Crystal, Space group, Case, Functional, Remark, Result
BCl3 adsorbed on bare RuO2(110), -, "coverage 0.85 per nm², reacted: split into BCl2 (on O and Ru) and Cl (on Ru), 1 B-Cl bond opened", r2SCAN+rVV10, this method missed its lab check; the slab's magnetism is unchecked; the slab's magnetism is probably much exaggerated; other products may be lower, energy change on reactive adsorption of the gas-phase molecule (negative if exothermic) -3.02 eV
sapphire (aluminium oxide), -, "N(O)–Ca(Al) pair, charge 0, atom: Al with 5 O at 1.77 to 2.16 Å and 1 N at 1.90 Å, 1.9 Å from the defect", PBEsol ΔSCF on r2SCAN geometries, "such values missed their lab check, which had only other elements", Al 2p core-level binding energy shift from the defect-free crystal -0.20 eV
"bare Si(100), with buckled dimers (p(2×2))", -, "O atom (in ClMoO2; bonded to Mo, and to Si of the surface; one of 2 alike) of reacted MoO2Cl2 (split into ClMoO2 (on Si) and Cl (on Si)), coverage 0.85 per nm²", r2SCAN ΔSCF on r2SCAN+rVV10 geometries, "its lab check passed, but had no case like this; other products may be lower", BE(O 1s) relative to E_vac of the surface prior to adsorption (single-line experimental calibration) 535.70 eV
Zn3MgSe4, "P-43m, cubic", "Hf(Zn), alloy with ordered site occupancies", r2SCAN with HSE06 band edges, -, "ZPL energy for hole capture by the +1 charge state 1.86 eV; lattice reorganization energy λ (h⁺ capture, initial q = +1) 0.29 eV; mean energy of the phonons coupled to hole capture by a centre of charge +1 26 meV; lower bound to the Huang-Rhys S factor for hole capture at a centre in charge state +1 11.2; classical hole capture barrier (q = +1) 2.17 eV; FWHM at 300 K of the luminescence from hole capture by a centre of charge +1 0.30 eV"
"La/Sb co-substituted rutile TiO2 (1 La and 1 Sb per 16 f.u., each replacing one Ti)", -, "most stable of the configurations tested, unstressed P1 structure, axes as in ideal rutile with a ≤ b", DFT (LDA), "not checked against measurements; the rutile cell is partly reconstructed; the rutile cell can't hold a distortion that may lower it; the cell is polar, so this may be a frozen ferroelectric's response; undoped rutile TiO2 comes out much too soft; includes local shifts around the defects", "ionic polarisation (point-charge model, formal valences) 12.2 μC/cm2"
zinc(II) selenide, -, "N(Se), 1×10²⁰ cm⁻³ of defects in the -1 charge state, neglecting phonon-carrier scattering", PBEsol (partly with r2SCAN force constants) + T-matrix and Boltzmann transport, the same calculation in r2SCAN missed its lab check on dopants that give free carriers; the defect's scattering is probably a little low, LTC at 300 K with the defect modelled solely by changes in interatomic force constants 15.4 W/(m·K)
wurtzite AlN, P63mc, "As on Al's site, charge -1, 1 unpaired electron, no free-carrier scattering, 1e20 defects/cm³, averaged over directions", PBEsol (partly with r2SCAN force constants) + T-matrix and Boltzmann transport, "the same calculation in r2SCAN missed its lab check on dopants that give free carriers; the defect's scattering is probably a little low; leaves out scattering by the defect's spin or reorientation; from a small supercell, whose images affect the defect strongly", LTC at 300 K with the defect modelled solely by changes in interatomic force constants 114 W/(m·K)
gaseous WH3(CH3)3, -, -, ωB97X-D3(BJ), -, permanent dipole moment 2.18 D
amorphous In-Ga-Zn-O (In:Ga:Zn = 2:1:2), -, "O atom (bonded to 1 In, 1 Ga and 1 Zn; 3.69 Å from the defect) at an O vacancy with one H 2.2 Å away (charge -1; as H on metal; the missing O was bonded to 2 In and 1 Zn; the metals nearest to the vacant site are Zn at 1.7 Å, In at 2.0 Å, In at 2.4 Å, Zn at 2.9 Å and Ga at 3.5 Å)", DFT-r2SCAN, "not checked against measurements; a learned potential made the glass; metals trap two of the electrons, and in HSE06 such forms are almost never as stable as charge +1; without the cell's charged background, about 0.2 eV higher per unit of positive charge; with the core hole its sign may differ", "O 1s binding energy shift without final-state effects, relative to the O average in the defect-free film 0.01 eV; O 1s binding energy shift in the initial-state approximation, relative to the same atom without the defect 0.29 eV"
(101) surface of α-cristobalite SiO2 with 4.9 Q³ silanols/nm², -, "band of the Si-O stretch of OH bonded to Si (3 modes per cell) at the reacting site after the step O-HfCl3* + MeNH2 → O-HfCl2(NHMe)* + HCl (earlier: HfCl4 binds at O-H and loses Cl as HCl), 1.6 nm² per periodic cell", DFT-PBEsol, not checked against measurements; another conformer than in r2SCAN+rVV10; the product may have lower forms, out-of-plane IR intensity per cell 75 km/mol
gas-phase dissociative ionization e⁻ + B(iPr)3 → B(iPr)2 + iPr⁺ + 2 e⁻, -, -, r2SCAN-D4//ωB97X-D3(BJ), not checked against measurements, thermodynamic energy threshold E_thr at 0 K 11.10 eV
gallium(III) nitride, -, "Mg(Ga)–Fe(Ga) pair, charge 0, Cs symmetry, atom: the defect's Mg, with 4 N as neighbours", DFT-r2SCAN, -, "on-site force constant along the stiffest axis (all other atoms fixed) 15.0 eV/Å²; on-site IFC (intermediate axis, other atoms fixed) 13.1 eV/Å²; self-force constant along the softest principal axis with the rest of the lattice frozen 10.7 eV/Å²"
hafnium orthosilicate, "I41/amd, tetragonal", "N(O)–F(O) pair, charge +1, spin 1/2, about Cs symmetry, nucleus: Hf with 6 O at 2.03 to 2.23 Å, 1 N at 2.28 Å and 1 F at 2.31 Å, 2.28 Å from the atom with the most spin", DD-PBE0 on HSE06 geometries, the isotropic part lacks core polarization, ¹⁷⁷Hf Fermi contact hyperfine interaction -16.8 MHz; dipolar ¹⁷⁷Hf hyperfine coupling constant T (A∥ = a_iso + 2T) -0.75 MHz
Al, Fm-3m, Hf on Al's site, DFT-r2SCAN, -, local magnetic moment on Hf 0 μ_B; V_rel 7.4 Å3; d_min(Hf-Al) 2.85 angstrom
β-silicon nitride, -, "H(i)–Ti(Si) pair, net spin moment: 1 μB for charge 0, 0 μB for charge -1, metastable defect configuration for charge -1", DFT-HSE06, a lower electronic state was found, "mass-weighted atomic displacement between the relaxed 0 and -1 charge states 1.97 amu^½ Å; largest atom displacement on changing charge state, 0/-1 0.19 angstrom"
baddeleyite-type hafnium dioxide, -, "Ti(Hf)–C(O) pair, charge -1, spin 1/2, on the O site with 4 Hf at a mean 2.20 Å, about C1 symmetry, nucleus: Hf with 6 O at 2.03 to 2.28 Å and 1 C at 2.25 Å, 2.25 Å from the atom with the most spin", DFT-HSE06, this charge is never the stable one, spin density integrated over the atom's Voronoi cell 0.024 electrons; s-orbital spin population in the atom's PAW sphere 0.001 electrons; l = 1 component of the spin population in the atom's PAW sphere 0.002 electrons; d-orbital spin population in the atom's PAW sphere 0.014 electrons
amorphous In-Ga-Zn oxide (In:Ga:Zn = 1:4:1), -, "O atom (neighbours Ga at 1.85 Å (which has 4 O), Ga at 1.90 Å (5 O), In at 2.12 Å (6 O); 3.77 Å from the defect) at an O vacancy (charge +2; the missing O was bonded to 2 Ga and 1 Zn; nearest metals Zn at 2.0 Å, Ga at 2.4 Å, Ga at 3.0 Å, Zn at 3.5 Å and In at 3.6 Å)", HSE06 ΔSCF on r2SCAN geometries, "not checked against measurements; a learned potential made the glass; without the cell's charged background, about 0.2 eV higher per unit of positive charge", ΔEB(O 1s) with respect to the pristine-film O average -0.48 eV
hexagonal germanium oxide, -, "F(O)–F(O) pair, lowest-energy configuration for each charge state", DD-r2SCAN, the pair may not be bound; its two charges lie on unlike sites or axes; not checked against measurements, (0/−2) defect level above the top of the valence band 6.76 eV; rate of change with pressure of ET − EV for the (0/-2) level -20 meV/GPa; d[EC − ε(0/-2)]/dP 68 meV/GPa
(111) face of bare iridium, -, "ordered monolayer of the phosphonic acid C6H6F9O3P (R-PO(OH)2 → RPO3H* + ½ H2, R = 1H,1H,2H,2H-perfluorohexyl), 2.24 molecules per square nanometre, with 1 in the computational cell", BEEF-vdW on rev-vdW-DF2 geometries, not checked against measurements; a thicker slab probably binds a little more strongly, reaction energy per molecule relative to the uncoated surface and gas-phase molecules (negative = favorable) -1.00 eV
hydroxylated bixbyite In2O3(111) with 3.4 bridging OH/nm², -, "reaction O-H* + SnI4 → O-SnI3* + HI (first ligand exchange), in-plane supercell area 1.78 nm²", r2SCAN+rVV10, -, zero-point correction to E_ads before reaction 0.02 eV; change in zero-point energy from the separated reactants to the separated products -0.15 eV
H-terminated Ge(111) (one H per surface Ge atom), -, "ordered monolayer of the alkyne C6H10 (Ge-H* + R-C≡CH → Ge-CH=CHR*, R = butyl)", BEEF-vdW on rev-vdW-DF2 geometries, "not checked against measurements; a small difference, which magnifies errors", "ΔE per added molecule (3.61 → 4.81 molecules/nm², ΔE < 0 favorable) -2.1 eV"
gas-phase oxygen transfer Mo(EtCp)2 + N2O → MoO(EtCp)2 + N2, -, -, ωB97M-V//ωB97X-D3(BJ), this method missed its lab check on activation energies; a far lower saddle may exist, "TS enthalpy relative to isolated reactants (triplet surface, T = 298 K) -16.3 kJ/mol"
"splitting of CHCN* into CH* and CN* on the (010) face of NiSi terminated by nickel and silicon (b the shortest axis, c the longest)", -, -, optB88-vdW//rev-vdW-DF2, not checked against measurements, reaction energy with each species adsorbed separately -0.19 eV
the reaction SiH2Cl2* → SiHCl2* + H* on Co/Si-terminated CoSi(100) precovered with 1.3 iPr-amd per nm², -, "1.56 nm² cell, iPr-amd: N,N'-diisopropylacetamidinate", harmonic transition-state theory on r2SCAN+rVV10//rev-vdW-DF2, the same calculation in rev-vdW-DF2 missed its lab check on clean surfaces' barriers; the slab's lower magnetic state isn't used, "log10 of the reverse rate constant in s⁻¹ at 300 °C, per site at unit coverages 8.1; log10 of the reactive sticking coefficient at 300 °C, neglecting site blocking by the layer 0.0"
gas-phase dissociative ionization e⁻ + V(NtBu)Cl3 → VCl3 + NtBu⁺ (rearranged) + 2 e⁻, -, -, PBE0-D3(BJ)//ωB97X-D3(BJ), not checked against measurements; the double hybrid and the other functionals disagree, thermodynamic energy threshold E_thr at 0 K 9.55 eV
gallium(III) phosphide, -, "Sb(Ga), lowest-energy configuration for each charge state", DFT-r2SCAN, not checked against measurements, "elastic dipole P at charge +2, Fermi level at the valence band maximum, with Pij = P δij (positive for expansion of the host) 7.9 eV"
reaction Pt(CH3)2(cod)(g) + 45/4 O2(g) → Pt(s) + 10 CO2(g) + 13/2 H2(g) + 5/2 H2O(g), -, "cod: 1,5-cyclooctadiene", r2SCAN+rVV10//rev-vdW-DF2, "this method missed its lab check, putting depositions too far uphill", reaction energy (electronic) -43.68 eV; Gibbs free energy of reaction at 200 °C and 1 bar partial pressure of each gas -48.42 eV; Gibbs free energy of reaction at 300 °C and 1 bar partial pressure of each gas -49.21 eV; Gibbs free energy of reaction at 400 °C and 1 bar partial pressure of each gas -50.03 eV
amorphous Ga-Zn oxide (Ga:Zn = 2:1), -, "O atom (neighbours Ga at 1.86 Å (which has 4 O), Zn at 1.96 Å (2 O), Zn at 1.98 Å (5 O); 3.47 Å from the defect) at an O vacancy holding one H (charge -1; as H on metal; the missing O was bonded to 2 Ga and 1 Zn; nearest metals Ga at 1.4 Å, Zn at 1.8 Å, Ga at 2.2 Å, Ga at 3.1 Å and Ga at 3.2 Å)", r2SCAN ΔSCF, "not checked against measurements; a learned potential made the glass; metals trap two of the electrons; without the cell's charged background, about 0.2 eV higher per unit of positive charge", ΔEB(O 1s) with respect to the pristine-film O average -0.56 eV
monoclinic gallia, -, "Vac(Ga)–Mg(Ga) pair, at Ga sites with 4 O neighbors (average 1.84 Å) and 4 O neighbors (average 1.84 Å), spin moment 2 μB in the +2 charge state and 1 μB in the +1 charge state", DD-r2SCAN, the same atoms are lower as another defect; the host also self-traps holes; such values missed their lab check, vertical photoionisation energy for hole release from charge state +2 2.89 eV
"WSi2 (C11b), (112)[1-10] symmetric tilt GB, Ru on Si site", -, "one solute per 0.82 nm² of GB, occupying the Si site that is most compressed", DFT-r2SCAN, not checked against measurements, segregation energy from substitutional solution in the WSi2 bulk (negative when the solute is bound) -0.34 eV
amorphous In-Zn oxide (In:Zn = 1:3), -, "O atom (bonded to 4 Zn; 3.71 Å from the defect) at interstitial H (charge -1; as H on metal; nearest metals Zn at 1.5 Å, Zn at 1.8 Å, Zn at 2.1 Å, Zn at 2.7 Å and Zn at 3.1 Å)", DFT-r2SCAN, "not checked against measurements; a learned potential made the glass; usually not the lowest form at this charge; without the cell's charged background, about 0.2 eV higher per unit of positive charge; with the core hole its sign may differ", "O 1s binding energy shift without final-state effects, relative to the O average in the defect-free film -0.04 eV; O 1s binding energy shift in the initial-state approximation, relative to the same atom without the defect -0.07 eV"
pristine anatase TiO2(001), -, "etch step *Ti + *OH + HBr(g) → *Ti-Br + H2O(g) (HBr turning OH into H2O; once the site has reacted with 1 HBr), 1.28 nm² slab cell", r2SCAN+rVV10, "not checked against measurements; the surface is metastable, as it has a lower form", "energy change of reaction, separated reactants to products after desorption -0.23 eV"